First-principles data

## cubic IrV₃ (Fm3̄m), (110) slab, film thickness 10.5 Å
r2SCAN+rVV10 results
electron work function: 4.9 eV

## tetragonal ZnAg₅Mg (P4/mmm), neutral Zn-on-Ag antisite (11-fold site), 28-site supercell
HSE12 results
density of states N(E) averaged over approximately EF ± 0.4 eV: 0.250 states/eV per atom

## monoclinic GaZnAgTe₃ (Cm), (010) slab, film thickness 4.3 Å
GGA-PBEsol results
ionisation energy: 5.1 eV

## monoclinic TiZrO₄ (P2₁), (001) slab, film thickness 15.3 Å
PET-OMat-S (machine-learned potential) results
surface energy per unit area: 2.1 J/m²

## B2 AlRh (Pm3̄m)
DFT-LDA results
density of states N(E) averaged over approximately EF ± 0.4 eV: 0.312 states/eV per atom

## CaRh3Ga2 (P6/mmm), Zn substituting for Ga, 1 in 12
HISS results
density of states N(E) averaged over approximately EF ± 0.4 eV: 0.350 states/eV per atom

## triclinic Zr₂I₂BrCl (P1)
HSE06+D3(BJ) results
calculated band gap Eg: 0.8 eV

## trigonal SrNa₂O₂ (P3̄m1)
DFT-LDA results
remark: doubtful: it includes the strain energy of another functional's geometry
formation energy per atom: -2.2 eV per atom

## monoclinic SnGeSb₄Te₈ (Pm), isolated sheet, layer count 1
SevenNet-l3i5+D3(BJ) (machine-learned potential) results
cleavage energy Ecl: 0.5 J/m²

## cubic ZnRh₂Ge (Fm3̄m), (110) slab, film thickness 6.3 Å
GGA-PBEsol results
electron work function: 4.9 eV

## rhombohedral Ba₃P₂O₈ (R3̄m), Si substituting for P, 1 of 8 replaced
GGA-PBEsol results
total spin magnetic moment of the cell: 0.986 μB
largest local magnetic moment (spin contribution): 0.240 μB

## cubic Al₂Ti₆C (Fm3̄m), (111) slab, film thickness 14.1 Å
HSE06 hybrid DFT results
density of states N(E) averaged over approximately EF ± 0.2 eV: 0.327 states/eV per atom
spin polarization near the Fermi level: -68.92 %
largest local magnetic moment (spin contribution): 0.817 μB

## In2AlBSb4 (P1), neutral B vacancy, 32-atom cell, from the pure elements
HSE06 hybrid DFT results
remark: doubtful: it includes the strain energy of another functional's geometry
E_f: -1.0 eV

## orthorhombic BiCuSF₂ (Cmcm), (100) slab, film thickness 5.8 Å
HSEsol results
remark: doubtful: it includes the strain energy of another functional's geometry
surface energy per unit area: 0.4 J/m²

## tetragonal Ba₄As (I4/m), neutral As vacancy defect, Ba-rich limit, 25-atom supercell
SOGGA11 results
remark: doubtful: it includes the strain energy of another functional's geometry
E_f: 1.1 eV

## rhombohedral MgCaLi₂Br₆ (R3)
PET-MAD-S 1.6 (machine-learned potential) results
formation energy per atom: -2.0 eV per atom

## monoclinic Ni₃PdCo (Cm), (010) slab, film thickness 7.6 Å
GGA-PBEsol results
magnetization M: 0.9 μB per atom

## AgNb3O8 (Cm)
HISS results
calculated widest gap in the density of states around EF: 4.107 eV
calculated E_gap (HOMO-LUMO): 4.107 eV
arithmetic mean of the Voigt and Reuss shear moduli: 44.27 GPa
Hill-averaged Young's modulus: 119.9 GPa
isotropic Poisson ratio (VRH): 0.354

## ScTe₃, neutral Sc vacancy defect in a sheet, 32-site supercell
HSE06 hybrid DFT results
remark: doubtful
electron work function: 5.1 eV

## tetragonal Al₃NiPtRh (P4mm), Fe substituting for Al (14-fold site), 8.33% Fe doping
GGA-PBEsol results
length of lattice vector a: 2.927 angstrom
cell length c: 9.133 angstrom
mean distance between the dopant and its 14 nearest neighbours: 2.701 angstrom
relative variation of the volume per atom: -0.291 %

## trigonal TiWC₂ (P31m), Nb substituting for Ti (3-fold site), 1 of 9 replaced
GGA-PBEsol results
ΔE_sub: -0.1 eV

## BaMgZn2 (R-3m), Ag substituting for Mg, 25% Ag
MVS results
density of states N(E) averaged over approximately EF ± 0.4 eV: 0.628 states/eV per atom

## tetragonal NiRu₂Sc₃ (P4/mmm)
GGA-PBEsol results
bulk modulus B0: 142 GPa

## rhombohedral ZnGeH₆ (R3̄), Sb substituting for Zn, 1 of 4 replaced
r2SCAN meta-GGA results
length of lattice vector a: 5.000 angstrom
cell length c: 12.25 angstrom
mean distance between the dopant and its 6 nearest neighbours: 1.874 angstrom
relative variation of the volume per atom: 9.704 %

## Nb₃Ti₇, (100) slab, around 13 Å in thickness, indices relative to the ordered structure's axes, outermost Ti exchanged for Mn
GGA-PBEsol results
average nearest-neighbor distance: 2.553 angstrom
out-of-plane distance between the outermost atoms: 11.50 angstrom
shortest interatomic distance between a substituted site and the remainder of the film: 2.242 angstrom

## trigonal TaSc₂Ba₃O₉ (P3̄m1), neutral native Ta interstitial, 30-site supercell
r2SCAN meta-GGA results
maximum change in position of a host atom: 0.990 angstrom

## NiAs-type IrSb, Ru substituting for Ir, 1 of 24 replaced
GGA-PBEsol results
ΔE_sub: 0.2 eV

## tetragonal Zn₅Pd₄Hf (P4/mmm), (101) slab, film thickness 12.1 Å
WC results
remark: doubtful: it includes the strain energy of another functional's geometry
surface energy per unit area: 2.0 J/m²

## orthorhombic MoMg₃N₄ (Pmn2₁), Ag substituting for Mg (site 1 of 2), 1 of 12 replaced
HSE06 hybrid DFT results
remark: doubtful: it includes the strain energy of another functional's geometry
ΔE_sub: 5.0 eV

## tetragonal BiAu₄Pd₅ (P4/mmm), (110) slab, film thickness 4.7 Å
HISS results
remark: doubtful: it includes the strain energy of another functional's geometry
surface energy per unit area: 0.9 J/m²

## rhombohedral HfSe₂ (R3̄m), isolated sheet, 4 monolayers
r2SCAN+D3(BJ) results
cleavage energy Ecl: 0.3 J/m²

## Ta4SnC2As (P-6m2), (11-20) surface, 6.5 Å film
GGA-PBEsol results
remark: doubtful
density of states N(E) averaged over approximately EF ± 0.2 eV: 0.454 states/eV per atom